Computed values

formula & space group & system & theory & mean nearest-neighbour (NN) spacing [Å] & thickness d from the bottommost to the topmost atom [Å] & cell parameter a [Å] & b lattice parameter [Å] \\
\hline
Sn4S5Se3 & Cm & sheet, 1 layer & PBE+D3(BJ) & 2.616 & 3.325 & 3.728 & 12.88 \\